At the hybrid DFT (HSE06) level, orthorhombic Cs₂MoO₄ shows a calculated Eg (direct) of 6.18 eV.

At the HSE06+D3 level, CuBe₂GaTe₄ [I-4, no. 82] shows a calculated Eg (direct) of 1.90 eV, a calculated band gap including spin-orbit coupling of 1.31 eV, a calculated density of 5.83 g/cm3 and an energy relative to competing phases of 11 meV/atom.